DFT (LDA) run on CdGePAs (Cc, no. 9) (remark: doubtful: the gap is so narrow that the bands may be crossed or inverted) finished: calculated lowest direct band-gap energy E_dir = 0.094 eV
rev-vdW-DF2 run on TiS (P-6m2, no. 187) finished: mean density of states in a window of roughly ±0.4 eV centred on E_F = 0.352 states/eV per atom
r²SCAN+rVV10 run on ZrScGe (P4/nmm, no. 129), (001) facet, 15.0 Å film finished: calculated band-gap energy = 0.00 eV
HISS run on Ni2PdPtFe2 (P4/mmm, no. 123), (101) facet, 10.2 Å film (remark: doubtful: the cells may be in different spin or electronic states, so their differences needn't come from the stated change) finished: net spin moment = 1.49 μB/atom
PBEsol+DMFT run on TiBi (P213) finished: calculated band-gap energy = 0.00 eV
RPA@r²SCAN run on CdHg3O4 (Pm) finished: formation energy from the elements = -0.57 eV per atom
HSE03 run on Zn2Au2Mg3 (Cmmm, no. 65) (remark: doubtful) finished: mean density of states in a window of roughly ±0.4 eV centred on E_F = 0.239 states/eV per atom
DFT-HSE06 run on orthorhombic KH2PO4, Si-for-P substitution (SiP), 1 in 4 finished: unit-cell edge length a = 10.68 angstrom, b = 10.87 angstrom, cell parameter along the c axis = 7.106 angstrom, average distance from the dopant site to its 4 nearest neighbors = 1.631 angstrom, ΔV_atom/V_atom = 2.831 %
DFT-PBEsol run on LuBiO3 (Pnma), (100) surface, 12.2 Å film finished: VBM depth below vacuum = 5.55 eV
DFT-r2SCAN run on Al2TaC2 (P6_3/mmc, no. 194) (remark: doubtful: the average over energy may be far from the value at the Fermi level itself, and can even change the other way) finished: mean density of states in a window of roughly ±0.4 eV centred on E_F = 0.215 states/eV per atom
DFT-r2SCAN run on Cu2RhIr3Sc6 (Cm, no. 8) finished: mean density of states in a window of roughly ±0.4 eV centred on E_F = 0.505 states/eV per atom, excess enthalpy over a mechanical mixture of Cmmm Sc3Ir2Cu and Cmmm Sc3Rh2Cu = -3.367 meV/atom
DFT-r2SCAN run on PtSn3S6Te2 (Cm, no. 8), In-for-Sn substitution (InSn) (next to 4 S and 2 Te), 1 in 12 finished: calculated widest DOS gap near the Fermi level E_F = 0.223 eV, calculated energy separation between the highest filled and lowest empty states = 0.000 eV